Relaxed structures from a DFT study of N on O's site next to Sr on Hf's site in HfO2 (Pca21); at a 3-fold site of O

They can include metastable forms, forms that only their symmetry keeps from distorting, and reference structures, such as a clean host or a free molecule. Many lattices were held, and may come from another functional. Learned potentials proposed many of the starting structures, and made any amorphous part.

A supercell with the defect (31 Hf, 1 N, 63 O and 1 Sr atoms, charge +1), relaxed in r2SCAN:
96
Lattice="10.4922 0 0 0 5.0301 10.1176 5.2461 -10.0602 0" pbc="T T T"
Hf 5.402 -8.906 0.04
Hf 10.636 -8.91 0.004
Hf 13.315 -6.227 0.013
Hf 5.409 -3.868 0.036
Hf 2.773 -1.194 0.045
Hf 8.048 -1.147 0.026
O 11.893 -5.37 1.24
O 9.266 -4.875 1.208
O 1.502 -0.056 1.2
O 9.136 0.328 1.183
O 6.652 -5.257 1.264
O 4.021 -4.833 1.28
O 6.605 -0.234 1.261
O 4.045 0.183 1.274
O 11.291 -3.086 1.669
O 8.481 -2.248 1.693
O 5.951 -7.853 1.814
O 11.196 -7.926 1.813
O 8.616 -7.205 1.759
O 13.837 -7.139 1.892
O 5.939 -2.914 1.905
O 3.307 -2.159 1.867
Hf 7.77 -3.907 2.424
Hf 10.348 -6.205 2.478
Hf 12.929 -3.916 2.488
Hf 5.073 -1.178 2.509
Hf 2.478 1.195 2.533
Hf 7.708 1.189 2.464
Hf 5.11 -6.17 2.569
Sr 10.421 -1.253 2.617
O 11.782 -5.289 3.783
O 6.504 -5.023 3.822
O 3.839 -4.796 3.83
O 9.185 -4.789 3.756
O 6.444 -0.157 3.775
O 3.897 0.221 3.799
O 9.115 0.377 3.848
O 1.392 -0.033 3.923
O 7.154 -7.729 4.286
O 9.802 -7.144 4.33
O 12.204 -2.769 4.274
O 15.097 -7.102 4.405
O 4.615 -2.161 4.379
O 7.178 2.117 4.408
O 7.765 -2.74 4.459
Hf 13.307 -6.242 5.045
Hf 2.815 -1.143 5.046
Hf 8.068 -6.142 5.051
Hf 10.754 -4.026 5.125
Hf 5.324 -3.895 5.134
Hf 7.951 -0.725 5.06
Hf 5.364 1.236 5.067
Hf 10.728 1.234 5.07
N 9.048 -2.527 5.159
O 6.623 -5.247 6.327
O 11.904 -5.246 6.334
O 14.499 -4.844 6.334
O 4.024 0.179 6.328
O 9.271 -4.875 6.373
O 11.918 -0.212 6.356
O 6.609 -0.116 6.402
O 9.303 0.213 6.355
O 8.63 -2.294 6.545
O 5.999 -2.842 6.834
O 3.326 2.845 6.835
O 11.195 -2.865 6.851
O 3.339 -2.197 6.859
O 0.717 2.144 6.896
O 5.921 2.186 6.899
O 8.559 2.866 6.876
Hf 10.296 -6.234 7.65
Hf 15.548 -6.238 7.601
Hf 7.645 -3.965 7.628
Hf 12.943 -3.854 7.632
Hf 5.067 -1.184 7.613
Hf 10.402 -1.14 7.598
Hf 2.48 1.17 7.594
Hf 7.675 1.238 7.678
O 6.446 -5.246 8.845
O 14.344 -4.859 8.819
O 11.735 -0.22 8.848
O 9.065 0.128 8.818
O 11.687 -5.207 8.852
O 9.046 -4.875 8.885
O 6.447 -0.191 8.882
O 3.851 0.183 8.866
O 7.143 -2.844 9.302
O 9.747 -2.23 9.277
O 12.406 -2.872 9.422
O 4.542 -2.188 9.397
O 1.935 2.161 9.362
O 7.124 2.18 9.418
O 9.765 2.824 9.362
O 4.538 2.852 9.445
Hf 8.028 -1.202 10.088
Hf 10.684 1.157 10.081

A supercell with the defect (31 Hf, 1 N, 63 O and 1 Sr atoms, charge +1), relaxed in HSE06:
96
Lattice="10.4922 0 0 0 5.0301 10.1176 5.2461 -10.0602 0" pbc="T T T"
Hf 5.398 -8.9 0.049
Hf 10.632 -8.904 0.009
Hf 13.311 -6.23 0.023
Hf 5.405 -3.864 0.045
Hf 8.044 -1.15 0.035
Hf 2.77 -1.198 0.053
O 9.277 -4.882 1.215
O 1.51 -0.046 1.202
O 9.139 0.321 1.185
O 11.902 -5.357 1.251
O 6.664 -5.249 1.267
O 4.03 -4.84 1.287
O 6.614 -0.226 1.268
O 4.054 0.172 1.275
O 8.627 -7.216 1.743
O 11.318 -3.06 1.65
O 8.499 -2.266 1.676
O 11.207 -7.917 1.8
O 5.959 -7.843 1.802
O 13.847 -7.147 1.879
O 5.953 -2.901 1.893
O 3.324 -2.169 1.854
Hf 7.774 -3.908 2.427
Hf 10.35 -6.21 2.486
Hf 12.928 -3.909 2.496
Hf 5.076 -1.179 2.515
Hf 2.479 1.199 2.538
Hf 7.711 1.192 2.468
Hf 5.11 -6.173 2.576
Sr 10.423 -1.251 2.622
O 11.77 -5.278 3.788
O 6.491 -5.004 3.824
O 3.827 -4.809 3.836
O 9.176 -4.802 3.759
O 6.445 -0.156 3.785
O 3.892 0.213 3.801
O 1.389 -0.023 3.929
O 9.107 0.373 3.853
O 7.142 -7.713 4.268
O 9.791 -7.159 4.318
O 12.202 -2.763 4.266
O 15.086 -7.111 4.393
O 4.606 -2.173 4.366
O 7.166 2.13 4.389
O 7.803 -2.724 4.451
Hf 13.302 -6.247 5.051
Hf 8.068 -6.146 5.057
Hf 10.755 -4.02 5.135
Hf 5.309 -3.898 5.144
Hf 2.814 -1.142 5.052
Hf 7.957 -0.726 5.069
Hf 5.366 1.238 5.073
Hf 10.727 1.239 5.074
N 9.05 -2.526 5.161
O 6.63 -5.238 6.329
O 11.914 -5.232 6.336
O 14.505 -4.859 6.34
O 4.035 0.168 6.33
O 9.279 -4.885 6.375
O 11.93 -0.204 6.364
O 6.622 -0.103 6.408
O 9.318 0.199 6.354
O 8.631 -2.309 6.525
O 11.201 -2.855 6.845
O 6 -2.832 6.821
O 3.346 -2.209 6.847
O 3.333 2.833 6.82
O 0.724 2.155 6.881
O 5.928 2.2 6.885
O 8.566 2.851 6.862
Hf 15.545 -6.244 7.609
Hf 7.638 -3.962 7.633
Hf 12.941 -3.85 7.64
Hf 5.065 -1.188 7.619
Hf 10.405 -1.14 7.605
Hf 2.478 1.175 7.601
Hf 10.292 -6.237 7.656
Hf 7.672 1.244 7.689
O 6.428 -5.229 8.846
O 14.325 -4.874 8.822
O 9.05 0.117 8.818
O 11.668 -5.194 8.855
O 9.028 -4.887 8.886
O 6.431 -0.179 8.888
O 11.719 -0.207 8.855
O 3.835 0.171 8.87
O 7.132 -2.831 9.29
O 9.738 -2.24 9.266
O 1.92 2.178 9.343
O 9.75 2.809 9.347
O 12.396 -2.861 9.412
O 4.529 -2.198 9.386
O 7.108 2.194 9.406
O 4.523 2.838 9.43
Hf 8.027 -1.207 10.091
Hf 10.683 1.164 10.09

A supercell with the defect (31 Hf, 1 N, 63 O and 1 Sr atoms, charge +1), relaxed in PBEsol:
96
Lattice="10.4922 0 0 0 5.0301 10.1176 5.2461 -10.0602 0" pbc="T T T"
Hf 5.403 -8.907 0.036
Hf 10.636 -8.91 0.002
Hf 13.317 -6.226 0.013
Hf 5.41 -3.868 0.035
Hf 2.774 -1.194 0.043
Hf 8.049 -1.144 0.021
O 11.892 -5.367 1.243
O 9.266 -4.873 1.211
O 1.501 -0.057 1.203
O 9.136 0.328 1.185
O 6.652 -5.258 1.268
O 4.021 -4.833 1.285
O 6.604 -0.234 1.265
O 4.043 0.185 1.279
O 11.288 -3.081 1.672
O 8.485 -2.245 1.688
O 5.952 -7.855 1.811
O 11.197 -7.924 1.808
O 8.616 -7.203 1.756
O 13.838 -7.137 1.891
O 5.942 -2.914 1.901
O 3.309 -2.16 1.862
Hf 7.772 -3.906 2.422
Hf 10.346 -6.204 2.476
Hf 12.926 -3.917 2.486
Hf 5.072 -1.178 2.506
Hf 2.477 1.195 2.531
Hf 7.705 1.188 2.462
Hf 5.11 -6.169 2.568
Sr 10.42 -1.243 2.609
O 11.782 -5.293 3.785
O 6.505 -5.02 3.826
O 3.838 -4.796 3.834
O 9.185 -4.788 3.759
O 6.443 -0.157 3.777
O 3.897 0.221 3.803
O 9.121 0.383 3.849
O 1.392 -0.037 3.924
O 7.149 -7.728 4.281
O 9.8 -7.144 4.327
O 12.209 -2.773 4.272
O 15.098 -7.099 4.405
O 4.615 -2.16 4.376
O 7.179 2.113 4.407
O 7.781 -2.736 4.452
Hf 13.307 -6.242 5.042
Hf 8.069 -6.139 5.046
Hf 2.818 -1.145 5.043
Hf 10.756 -4.024 5.122
Hf 5.32 -3.898 5.135
Hf 7.955 -0.722 5.06
Hf 5.366 1.235 5.065
Hf 10.73 1.233 5.068
N 9.05 -2.531 5.161
O 6.617 -5.252 6.329
O 11.9 -5.248 6.34
O 14.493 -4.844 6.338
O 4.025 0.179 6.332
O 9.265 -4.868 6.377
O 11.919 -0.212 6.358
O 6.607 -0.118 6.408
O 9.303 0.216 6.361
O 8.627 -2.297 6.534
O 11.195 -2.863 6.846
O 5.998 -2.845 6.834
O 3.325 2.848 6.83
O 3.34 -2.196 6.857
O 0.717 2.141 6.897
O 5.921 2.185 6.895
O 8.557 2.868 6.873
Hf 10.294 -6.232 7.645
Hf 15.545 -6.238 7.596
Hf 7.641 -3.97 7.626
Hf 12.939 -3.853 7.63
Hf 5.066 -1.184 7.611
Hf 10.402 -1.137 7.598
Hf 2.48 1.169 7.591
Hf 7.674 1.238 7.677
O 6.447 -5.251 8.849
O 14.347 -4.856 8.821
O 9.066 0.129 8.822
O 11.688 -5.208 8.856
O 9.047 -4.873 8.89
O 6.448 -0.192 8.887
O 11.738 -0.221 8.852
O 3.852 0.185 8.871
O 7.141 -2.845 9.299
O 9.746 -2.229 9.274
O 12.404 -2.873 9.42
O 4.542 -2.186 9.396
O 1.935 2.158 9.362
O 7.123 2.18 9.416
O 9.762 2.825 9.357
O 4.537 2.853 9.44
Hf 8.028 -1.202 10.086
Hf 10.685 1.158 10.078

A supercell with the defect (31 Hf, 1 N, 63 O and 1 Sr atoms, charge +1), relaxed in RPBE:
96
Lattice="10.4922 0 0 0 5.0301 10.1176 5.2461 -10.0602 0" pbc="T T T"
Hf 5.406 -8.914 0.032
Hf 13.321 -6.224 0.001
Hf 5.413 -3.872 0.023
Hf 2.775 -1.188 0.035
Hf 8.055 -1.144 0.017
O 11.879 -5.384 1.224
O 9.249 -4.861 1.197
O 1.483 -0.077 1.201
O 9.133 0.334 1.183
O 6.637 -5.27 1.257
O 4.008 -4.821 1.27
O 6.592 -0.244 1.251
O 4.028 0.199 1.269
O 11.244 -3.119 1.706
O 8.458 -2.211 1.726
O 5.937 -7.868 1.832
O 11.179 -7.938 1.83
O 8.599 -7.186 1.778
O 13.822 -7.12 1.914
O 5.917 -2.934 1.922
O 3.279 -2.139 1.889
Hf 7.767 -3.9 2.413
Hf 10.343 -6.198 2.469
Hf 12.923 -3.918 2.475
Hf 5.069 -1.178 2.496
Hf 2.472 1.189 2.523
Hf 7.707 1.189 2.457
Hf 5.109 -6.164 2.561
Sr 10.417 -1.26 2.615
O 9.195 -4.771 3.746
O 11.797 -5.306 3.775
O 6.522 -5.04 3.817
O 3.85 -4.775 3.823
O 6.446 -0.163 3.757
O 3.903 0.234 3.793
O 9.137 0.385 3.834
O 1.391 -0.052 3.91
O 7.173 -7.752 4.309
O 12.208 -2.775 4.281
O 9.822 -7.121 4.351
O 15.119 -7.08 4.428
O 4.634 -2.14 4.394
O 7.201 2.091 4.438
O 7.746 -2.749 4.467
Hf 13.313 -6.238 5.037
Hf 8.069 -6.136 5.04
Hf 2.817 -1.147 5.034
Hf 7.951 -0.717 5.042
Hf 10.753 -4.026 5.109
Hf 5.336 -3.89 5.12
Hf 5.363 1.234 5.06
Hf 10.732 1.231 5.062
N 9.044 -2.525 5.154
O 6.612 -5.26 6.321
O 11.89 -5.264 6.329
O 14.488 -4.823 6.325
O 11.905 -0.223 6.342
O 4.011 0.194 6.322
O 9.26 -4.86 6.368
O 6.595 -0.136 6.392
O 9.287 0.235 6.353
O 8.629 -2.278 6.548
O 5.997 -2.854 6.848
O 11.188 -2.877 6.858
O 3.328 -2.18 6.872
O 0.702 2.124 6.922
O 5.906 2.162 6.921
O 3.311 2.866 6.857
O 8.543 2.891 6.899
Hf 10.3 -6.229 7.64
Hf 15.55 -6.233 7.59
Hf 7.65 -3.968 7.619
Hf 12.944 -3.857 7.621
Hf 5.068 -1.183 7.602
Hf 10.4 -1.138 7.588
Hf 2.482 1.167 7.586
Hf 7.678 1.232 7.665
O 6.47 -5.269 8.841
O 11.71 -5.224 8.846
O 14.369 -4.837 8.815
O 11.757 -0.24 8.838
O 9.085 0.142 8.813
O 9.069 -4.857 8.88
O 6.468 -0.209 8.872
O 3.872 0.199 8.858
O 7.157 -2.863 9.316
O 9.758 -2.217 9.287
O 12.421 -2.89 9.437
O 4.562 -2.171 9.413
O 1.959 2.134 9.395
O 7.151 2.156 9.439
O 9.787 2.847 9.386
O 4.56 2.875 9.469
Hf 10.642 -3.883 10.113
Hf 8.029 -1.2 10.081
Hf 10.688 1.151 10.07
